DFT results

Crystal & System & Method & Remark & Result \\
\hline
amorphous In-Ga-Zn-O (In:Ga:Zn = 2:3:1) & O atom (neighbours Ga at 1.81 Å (which has 4 O), In at 2.14 Å (5 O), In at 2.17 Å (4 O); 3.38 Å from the defect) at an O vacancy (charge 0; the missing O was bonded to 3 In; nearest metals In at 1.8 Å, In at 2.0 Å, In at 2.5 Å, Zn at 3.4 Å and Ga at 3.5 Å), broadening of 1 eV, energy axis shifted so the ZnO peak matches experiment & r2SCAN with a full core hole & such values missed their lab check; a learned potential made the glass & onset of the O K-edge absorption (where the cross-section reaches 0.25 Mb) 531.43 eV; centroid of the O K-edge absorption (over 528 to 548 eV) 538.94 eV; peak energy of the O K-edge absorption (1st of 3 peaks) 535.7 eV; peak energy of the O K-edge absorption (2nd of 3 peaks) 537.6 eV; peak energy of the O K-edge absorption (3rd of 3 peaks) 545.2 eV \\
amorphous In-Ga-O with In:Ga = 1:5 & O atom (neighbours Ga at 1.83 Å (which has 4 O), Ga at 1.86 Å (4 O), In at 2.27 Å (5 O); 3.31 Å from the defect) at an O vacancy (charge 0; the missing O was bonded to 3 Ga; nearest metals Ga at 1.7 Å, Ga at 2.2 Å, Ga at 2.2 Å, Ga at 3.4 Å and Ga at 3.5 Å), broadening of 1 eV, energy axis shifted so the ZnO peak matches experiment & r2SCAN with half a core hole & such values missed their lab check; a learned potential made the glass; includes a lasting rearrangement of the glass & onset of the O K-edge absorption (where the cross-section reaches 0.25 Mb) 532.54 eV; centroid of the O K-edge absorption (over 528 to 548 eV) 538.99 eV; peak energy of the O K-edge absorption (1st of 4 peaks) 534.6 eV; peak energy of the O K-edge absorption (2nd of 4 peaks) 536.8 eV; peak energy of the O K-edge absorption (3rd of 4 peaks) 540.2 eV; peak energy of the O K-edge absorption (4th of 4 peaks) 545.1 eV \\
InGaZnO$_{4}$ in a low-density amorphous state at 4.75 g/cm³ & O atom (neighbours In at 2.08 Å (which has 5 O), In at 2.09 Å (6 O), In at 2.12 Å (5 O)), quenched, defect-free, sample ID 6, 1 eV broadening applied, energy calibrant: measured ZnO peak & r2SCAN with a full core hole & such values missed their lab check; a learned potential made the glass & onset of the O K-edge absorption (where the cross-section reaches 0.25 Mb) 531.06 eV; centroid of the O K-edge absorption (over 528 to 548 eV) 538.04 eV; peak energy of the O K-edge absorption (1st of 2 peaks) 532.5 eV; peak energy of the O K-edge absorption (2nd of 2 peaks) 537.8 eV \\
amorphous Ga-Zn-O with Ga:Zn = 1:5 & O atom (of a hydroxyl; neighbours Zn at 1.98 Å (which has 4 O), Zn at 2.02 Å (4 O), Zn at 2.03 Å (4 O); H at 1.008 Å; 1.01 Å from the defect) at interstitial H (charge +1; as a hydroxyl; nearest metals Zn at 2.4 Å, Zn at 2.5 Å, Zn at 2.5 Å, Zn at 2.6 Å and Zn at 2.6 Å), broadening of 1 eV, energy axis shifted so the ZnO peak matches experiment & r2SCAN with half a core hole & such values missed their lab check; a learned potential made the glass & onset of the O K-edge absorption (where the cross-section reaches 0.25 Mb) 533.70 eV; centroid of the O K-edge absorption (over 528 to 548 eV) 540.43 eV; peak energy of the O K-edge absorption (1st of 3 peaks) 536.6 eV; peak energy of the O K-edge absorption (2nd of 3 peaks) 540.3 eV; peak energy of the O K-edge absorption (3rd of 3 peaks) 546.2 eV \\
amorphous In-Zn-O with In:Zn = 1:5 & O atom (of those within 4 Å) whose 1s level changes most at an O vacancy (charge +2) & r2SCAN with half a core hole & such values missed their lab check; a learned potential made the glass; some sites aren't minima in HSE06; some sites include a lasting rearrangement of the glass & onset of the O K-edge absorption (where the cross-section reaches 0.25 Mb, with 1 eV broadening, calibrated to ZnO's measured peak, mean over 25 sites) 531.49 eV; onset of the O K-edge absorption (where the cross-section reaches 0.25 Mb, with 1 eV broadening, calibrated to ZnO's measured peak, lowest of 25 sites) 529.83 eV; onset of the O K-edge absorption (where the cross-section reaches 0.25 Mb, with 1 eV broadening, calibrated to ZnO's measured peak, highest of 25 sites) 532.09 eV; scatter (1σ) of the onset of the O K-edge absorption (over 25 sites) 0.47 eV; onset of the O K-edge absorption (where the cross-section reaches 0.25 Mb, with 1 eV broadening, calibrated to ZnO's measured peak, mean over the 3 sites where it's bonded to 2 In and 2 Zn) 531.28 eV; onset of the O K-edge absorption (where the cross-section reaches 0.25 Mb, with 1 eV broadening, calibrated to ZnO's measured peak, mean over the 11 sites where it's bonded to 1 In and 3 Zn) 531.33 eV \\
amorphous In-Ga-Zn oxide (In:Ga:Zn = 2:1:3) & O atom (neighbours In at 2.04 Å (which has 4 O), In at 2.13 Å (5 O), In at 2.18 Å (6 O)), defect-free, quenched sample 3, 1 eV broadening, energy scale calibrated to ZnO's measured peak & r2SCAN with a full core hole & such values missed their lab check; a learned potential made the glass & onset of the O K-edge absorption (where the cross-section reaches 0.25 Mb) 530.87 eV; centroid of the O K-edge absorption (over 528 to 548 eV) 538.00 eV; peak energy of the O K-edge absorption (1st of 3 peaks) 532.1 eV; peak energy of the O K-edge absorption (2nd of 3 peaks) 534.6 eV; peak energy of the O K-edge absorption (3rd of 3 peaks) 537.9 eV \\
amorphous In-Zn-O with In:Zn = 2:1 & O atom (of a hydroxyl; neighbours In at 2.23 Å (which has 5 O), In at 2.25 Å (5 O), In at 2.29 Å (6 O); H at 0.993 Å; 0.99 Å from the defect) at interstitial H (charge +1; as a hydroxyl; nearest metals Zn at 2.3 Å, In at 2.6 Å, In at 2.7 Å, In at 2.8 Å and In at 3.0 Å), broadening of 1 eV, energy axis shifted so the ZnO peak matches experiment & LAK with a full core hole on r2SCAN geometries & such values missed their lab check; a learned potential made the glass & onset of the O K-edge absorption (where the cross-section reaches 0.25 Mb) 533.44 eV; centroid of the O K-edge absorption (over 528 to 548 eV) 539.47 eV; peak energy of the O K-edge absorption (1st of 2 peaks) 536.2 eV; peak energy of the O K-edge absorption (2nd of 2 peaks) 539.3 eV \\
amorphous In-Ga-Zn-O (In:Ga:Zn = 4:1:1) & O atom (neighbours In at 2.06 Å (which has 6 O), In at 2.06 Å (5 O), In at 2.20 Å (6 O)), quenched, defect-free, sample ID 5, 1 eV broadening applied, energy calibrant: measured ZnO peak & LAK with a full core hole on r2SCAN geometries & such values missed their lab check; a learned potential made the glass & onset of the O K-edge absorption (where the cross-section reaches 0.25 Mb) 531.37 eV; centroid of the O K-edge absorption (over 528 to 548 eV) 538.09 eV; peak energy of the O K-edge absorption (1st of 2 peaks) 532.9 eV; peak energy of the O K-edge absorption (2nd of 2 peaks) 537.4 eV \\